* K3DyV2O8 in P-3m1: PBE+U formation enthalpy -2.74 eV atom⁻¹
* Mg2ZnO3 in C2/m, C2/m-ordered, unlike-pair fraction 44%: r2SCAN theoretical band-gap energy 3.91 eV
* CuAu-I ordered InGaAs2 in P-4m2: optB88-vdW modulus of rigidity (Hill average) 28.77 GPa, aggregate Young's modulus Y (VRH) 73.06 GPa, elastic tensor component C11 97.19 GPa, elastic tensor component C12 22.28 GPa, elastic tensor component C13 39.21 GPa, elastic tensor component C33 80.35 GPa
* Hf2ZrVO8 in Cmmm: r2SCAN+rVV10 maximum atom-resolved spin moment 0.994 Bohr magnetons